Computed values

Formula  Space group  Functional  Result
HfMo2Be9  R-3m  r²SCAN  mean Bader atomic volume of hafnium 13.9 Å^3; mean Bader atomic volume of molybdenum 18.2 Å^3; mean Bader atomic volume of beryllium 7.9 Å^3
monoclinic Y₅Ni  C2/m, no. 12  r²SCAN  product of resistivity and electron mean free path along the least favourable axis 61.7 ×10⁻¹⁶ Ω m²
Cs2TlSb2Cl9  P-3m1  r²SCAN+rVV10  effective mass of electrons 0.73 m₀
ScZrSb2  R-3m  r²SCAN+rVV10  size of the Zr NMR quadrupolar coupling CQ 5.90 MHz; highest ν_NQR(Zr) 1.77 MHz; EFG tensor eigenvalue Vzz for Sb -0.55 ×10²¹ V/m²; Sb-site field-gradient asymmetry parameter 0.00; size of the Sb NMR quadrupolar coupling CQ 7.24 MHz; highest ν_NQR(Sb) 2.17 MHz
triclinic BaHf₁₅O₃₁  P1, no. 1  r²SCAN  DOS effective mass md* of the conduction band 6.6 m₀; conduction band effective density of states Nc at 300 K 4.3e+20 per cm³; gap to the next-higher conduction band 0.72 eV; mh 5.4 m₀; hole DOS effective mass 5.7 m₀; effective density of states in the valence band at 300 K 3.4e+20 per cm³
tetragonal CrPdAl₂  P4/mmm, no. 123  r²SCAN  EFG tensor eigenvalue Vzz for Cr -2.54 ×10²¹ V/m²; Cr-site field-gradient asymmetry parameter 0.00; size of the Cr NMR quadrupolar coupling CQ 9.23 MHz; highest ν_NQR(Cr) 4.61 MHz; EFG tensor eigenvalue Vzz for Pd 4.45 ×10²¹ V/m²; Pd-site field-gradient asymmetry parameter 0.00
tetragonal MgCoSn₄  P4/mmm, no. 123  r²SCAN  heat of formation 0.06 eV/atom
trigonal ordered MoSe₁.₅S₀.₅  P3m1, no. 156  HSE  calculated VBM–CBM gap 1.22 eV
cubic LiCaIrH₆  F4̄3m, no. 216  r²SCAN shifted to the HSE06 gap  long-wavelength refractive index 1.99; optical dielectric constant 3.97; n at 589 nm 2.04; Abbe value 33; absorption threshold for vertical transitions at α = 1 μm⁻¹ 5.42 eV; calculated offset of the absorption onset above the band gap 0.65 eV
monoclinic Cu₂HgGeTeS₃  Cm, no. 8  r²SCAN  size of the Ge NMR quadrupolar coupling CQ 7.22 MHz; highest ν_NQR(Ge) 1.20 MHz; EFG tensor eigenvalue Vzz for Te 42.0 ×10²¹ V/m²; Te-site field-gradient asymmetry parameter 0.94
cubic CaPd₄Ag  F4̄3m, no. 216  r²SCAN  bare intraband plasma frequency ħω_p 4.68 eV; lowest plasmon energy ħω_pl 8.38 eV; −ε′/ε″ (633 nm) 0.52; solar absorptivity of the opaque material 34 %; visible transmittance T_vis at a film thickness of 10 nm 31 %; mean imaginary part of the interband dielectric function from 800 to 2500 nm 43
monoclinic C₁₄H₁₁O₄Rb  C2/c, no. 15  r²SCAN + SOC  valence-band spin-splitting energy 0.00 meV; spin-splitting coefficient αVB 0.00 eV Å; conduction-band spin splitting Δc 0.00 meV; spin-splitting strength α in the conduction band 0.00 eV Å
triclinic C₁₃H₁₁Br₂NO₃S₂  P1̄, no. 2  r²SCAN+rVV10  DOS effective mass md* of the conduction band 9.6 m₀; conduction band effective density of states Nc at 300 K 7.5e+20 per cm³; gap to the next-higher conduction band 0.01 eV; mh 4.5 m₀; hole DOS effective mass 4.6 m₀; effective density of states in the valence band at 300 K 2.5e+20 per cm³
hexagonal Y₃PdAl₃Si₂  P6̄2m, no. 189  r²SCAN  mean Bader atomic volume of yttrium 15.6 Å^3; mean Bader atomic volume of palladium 30.1 Å^3; mean Bader atomic volume of aluminum 12.7 Å^3; mean Bader atomic volume of silicon 29.8 Å^3
rhombohedral La₂Ni₆B  R3̄m, no. 166  r²SCAN  DOS(EF) 0.31 per eV per atom
orthorhombic PdAu₆In  Amm2, no. 38  r²SCAN  CIELAB lightness 84; color coordinate a* 1; color parameter b* 10; C*ab 10